SrRhSb (space group #14)
functional: r²SCAN+rVV10
average volume per atom: 25.6 Å³ per atom

Sr₂ZnTe₃ (space group #62)
functional: r²SCAN+rVV10
avg. Bader charge (Sr): 1.50 e
avg. Bader charge (Zn): 0.56 e
avg. Bader charge (Te): -1.18 e

Mg₆HgPb₂ (space group #189)
functional: r2SCAN
absorption cross section per unit volume of a small sphere in water from 400 to 700 nm: 8.6 μm²/μm³
absorption cross section per unit volume of a small sphere in water from 700 to 1350 nm: 2.7 μm²/μm³

Cs3AsSe4 (space group Pnma)
functional: r²SCAN+rVV10
band center ε_4p − E_VBM of occupied Se states: -1.16 eV